DFT results

orthorhombic GeS (space group Pnma), Nb_Ge, 1 in 16; rVV10; net μ_spin per cell 3 Bohr magnetons; maximum local spin moment 1.562 Bohr magnetons